{"compound": "Sc2AgAl2", "space_group": "P4/mbm", "system": "Pt substituting for Ag, 1 in 6", "method": "SevenNet-l3i5 (machine-learned potential)", "energy of substitution [eV]": -2.0}
{"compound": "CdCl₂ (cadmium chloride)", "space_group": "R3̄m, No. 166", "system": "isolated sheet, 3 layers", "method": "vdW-DF-cx", "electron affinity [eV]": 4.4}
{"compound": "Sc₂S₂Te", "space_group": "Cm, No. 8", "method": "r2SCAN+rVV10", "unit-cell parameter a [Å]": 6.607, "lattice constant b [Å]": 3.816, "lattice constant c [Å]": 9.627, "density ρ [g/cm^3]": 3.958, "average nearest-neighbor distance ⟨d_NN⟩ [Å]": 2.645, "average nearest-neighbor distance around S (CN = 3) [Å]": 2.609}
{"compound": "CoCu3Al4", "space_group": "P4/mmm", "system": "(110) surface, 6.2 Å film", "method": "r2SCAN+rVV10", "electronic density of states near the Fermi level (within about 0.2 eV) [states/eV per atom]": 0.255, "spin polarisation of the electronic states near the Fermi level [%]": -5.47, "largest local magnetic moment (spin contribution) [μ_B]": 1.232}